First-principles data

crystal  space group  case  method  remark  result
interstitial O near the interface of SiO2 on Si(111)  -  5.6 Å into the amorphous SiO2 from interface 2, bonded to 2 Si at charge 0, bonded to 2 Si at charge -2, Fermi level at the VBM of Si, against O2 molecules  HSE06  one site in one model; the defect moves or rebonds away from this site; its depth differs with its charge; not checked against measurements  formation energy for a defect charge of -2 1.60 eV
β-Si3N4  P63/m  Hf on Si's site next to O on N's site, charge 0, spin 1/2, on the N site with 3 Si at a mean 1.73 Å, about Cs symmetry, nucleus: N with 3 Si at 1.73 to 1.75 Å, 3.21 Å from the atom with the most spin  r2SCAN on HSE06 geometries  this charge is never the stable one; in a test radical the isotropic part was over 25% off the all-electron value  isotropic part of the nitrogen-14 hyperfine tensor 23.1 MHz; ¹⁴N anisotropic hyperfine constant b (A∥ = a + 2b) 1.34 MHz
bare Mo(110)  -  band of the symmetric Mo-Si stretch of SiH bonded to three Mo (one mode per cell) at the reacting site before the step Cl* + SiH3* → SiH3Cl (earlier: SiH3Cl dissociates at its bond to Cl), 1.1 nm² cell  PBEsol  -  average bond length for the stretching mode 2.528 Å
fluorinated m-HfO2(-111) with 18.3 F/nm²  -  reaction Hf(hfac)4* → Hf vacancy + Hf(hfac)4(g) at a top Hf atom (originally bonded to 6 F; already out on the surface, 6.3 Å from its lattice site), after surface restructuring, in a cell of 1.31 nm²  RPBE//r2SCAN+rVV10  not checked against measurements; crowded by its periodic images; the surface has many rebuilt forms, and lower ones may exist; the surface is metastable, as it has a lower form  etch product desorption energy -2.40 eV